MACE-MPA-0 (machine-learned potential) run on CuPd2W [Fmmm] finished: average volume per atom = 14.3 Å³/atom
PBEsol run on Al3Cu2NiSc2Zr [Amm2], under biaxial strain of +1.5% in the (100) plane finished: average volume per atom = 16.1 Å³/atom
r²SCAN run on BaNa6As [R-3m] finished: average volume per atom = 34.9 Å³/atom
optB88-vdW run on In5AlAs4Sb2 [P3m1] finished: average volume per atom = 30.6 Å³/atom
PET-MAD-S 1.6 (machine-learned potential) run on AgAu4Sb [Cmmm] finished: average volume per atom = 19.2 Å³/atom
r2SCAN+rVV10 run on Al2NiRu4W [R-3m] finished: average volume per atom = 13.3 Å³/atom
PET-OMAD-S (machine-learned potential) run on ordered Mg0.4Cd0.2Hg0.4Te [F222] finished: average volume per atom = 34.0 Å³/atom
HSE06 run on ordered CoNiGe0.5Si0.5 [P4mm] (remark: doubtful) finished: average volume per atom = 12.2 Å³/atom
r²SCAN run on PdV5 [P4/mmm] finished: average volume per atom = 13.6 Å³/atom
PET-OMAD-S+D3(BJ) (machine-learned potential) run on ilmenite-type ZnGeO3 [R-3] finished: average volume per atom = 9.7 Å³/atom
N12 run on delafossite PdCoO2 [R-3m] finished: average volume per atom = 10.1 Å³/atom
PBEsol run on CoFe8Pt3 [P2/m] finished: average volume per atom = 12.3 Å³/atom